Calculated properties

With LAK on r2SCAN geometries, we obtain for a Ga atom (neighbours O at 1.85, 1.87, 1.96 and 2.11 Å; H at 1.61 Å; nearest metal Ga at 2.72 Å; 1.61 Å from the defect) at interstitial H (charge -1; as H on metal; nearest metals Ga at 1.6 Å, Ga at 1.8 Å, Ga at 2.6 Å, Zn at 2.7 Å and Zn at 3.4 Å) in amorphous InGaZnO4 of low density (5.24 g/cm³) (remark: such values missed their lab check; a learned potential made the glass; usually not the lowest form at this charge) a quadrupole coupling C_Q of ⁷¹Ga of -22.6 MHz and a field-gradient asymmetry η of 0.20.